Simulation summary

Compound, Space group, Case, Theory, Remark, Result
Al5YN6, #156, "Pb dopant on an Al site (PbAl) (site 2 of 5), 1 in every 15 substituted", DFT (PBE), -, net μ_spin per cell 1 Bohr magnetons; maximum local spin moment 0.096 Bohr magnetons
Ru2YSi2, #139, "Hf dopant on an Y site (HfY), 1 in every 5 substituted", WC, -, mean density of states in a window of roughly ±0.4 eV centred on EF 0.482 states/eV per atom
Al2NiPt, #31, "(100) slab, 6.2 Å thick layer", PET-OMAD-S (machine-learned potential), -, surface energy σ 1.7 J m⁻²
MoSi2-type ZnTi2, -, "(110) slab, 10.6 Å thick layer", RPBE, -, E_vac − EF 3.3 eV
AlTi, #47, "(110) slab, 4.7 Å thick layer", DFT-LDA, -, mean density of states in a window of roughly ±0.2 eV centred on EF 1.308 states/eV per atom
TiNbMo2, Imm2, -, MACE-MPA-0 (machine-learned potential), -, compression modulus 207 GPa
Mo2TiWS8, #187, "neutral H at an interstitial site (H_{i}), supercell size: 36 atoms", r2SCAN+D3(BJ), -, mean density of states in a window of roughly ±0.4 eV centred on EF 0.285 states/eV per atom
MoW, -, "thin (010)-oriented layer, ~9 Å slab cut parallel to {110} of the cubic parent structure, with Ta occupying the outermost Mo sites", SCAN, -, E_vac − EF 4.8 eV
Bi2Ag4Ca, #166, "(10-10) slab, 4.2 Å thick layer", MACE-MPA-0 (machine-learned potential), -, surface energy σ 0.6 J m⁻²
Al4P3N, -, free-standing 2D crystal, revTPSS, -, conduction band minimum below the vacuum level 3.8 eV
AgLiTe, #216, "(110) slab, 9.2 Å thick layer", DFT (PBE), -, conduction band minimum below the vacuum level 3.1 eV
TiInF4, #215, "(110) slab, 7.2 Å thick layer", r2SCAN meta-GGA, doubtful: it includes the strain energy of another functional's geometry, surface energy σ 0.0 J m⁻²
marcasite FeTe2, #58, "(001) slab, 7.8 Å thick layer", DFT (PBE), doubtful, mean nearest-neighbour (NN) spacing 2.448 Å; distance between the top and bottom atomic planes of the slab 5.935 Å; shortest interatomic distance d_min 2.409 Å
C16 RhZr2, -, "(101) slab, 4.2 Å thick layer", MACE-MPA-0 (machine-learned potential), -, surface energy σ 1.7 J m⁻²
CsK3S6, Cm, -, PET-OMAD-S+D3(BJ) (machine-learned potential), -, compression modulus 22 GPa
Ga8LaNa, #12, "(010) slab, 6.6 Å thick layer", DFT (PBE), -, mean nearest-neighbour (NN) spacing 2.771 Å; distance between the top and bottom atomic planes of the slab 4.797 Å; shortest interatomic distance d_min 2.617 Å
YPtGa, P-62m, "(10-10) surface, 6.3 Å film", SevenNet-l3i5 (machine-learned potential), -, surface energy σ 1.1 J m⁻²
Sn2Ge2Te5Se3, -, free-standing 2D crystal, MACE-MPA-0 (machine-learned potential), -, mixing energy relative to isostructural SnGeSe4 and SnGeTe4 sheets 18.09 meV per atom
SnGeSb4Te8, #10, -, DFT (PBE), "doubtful: the cells may differ in a second way, such as a distortion that only some of them made, so their differences needn't come from the stated change", mixing enthalpy with respect to R-3m GeSb2Te4 and R-3m SnSb2Te4 1.009 meV per atom
Pb2Cd2SeS3, I4/mmm, -, DFT-LDA, -, enthalpy of formation -0.5 eV atom⁻¹
H2CdO2, #164, "Ag dopant on a Cd site (AgCd), +1% biaxial strain in the (0001) plane (indexed on the ordered cell), 1 in 6", rev-vdW-DF2, -, net μ_spin per cell 0.999 Bohr magnetons; maximum local spin moment 0.436 Bohr magnetons
Zr2CS MAX phase, -, "(11-20) slab, 6.8 Å thick layer", DFT (PBE), -, E_vac − EF 3.3 eV
Al2In3As5, #160, "(11-20) slab, 8.4 Å thick layer", HSE03, -, calculated electronic band gap 1.6 eV
WSiC2, #156, -, DFT (PBE), -, enthalpy of formation 0.3 eV atom⁻¹